NbSTe [P-6m2], +2.4% shear strain between [1-100] and [0001] | optB88-vdW | DOS within ~0.2 eV of EF 1.111 states/eV per atom
Ge2N2O [Cmc21, orthorhombic] | DFT (PBEsol) | G_VRH 59.86 GPa | VRH Young's modulus 143.1 GPa | polycrystalline Poisson's ratio ν (Hill average) 0.195 | polycrystalline P-wave velocity 5.902 km/s | transverse acoustic velocity vT in polycrystalline form 3.633 km/s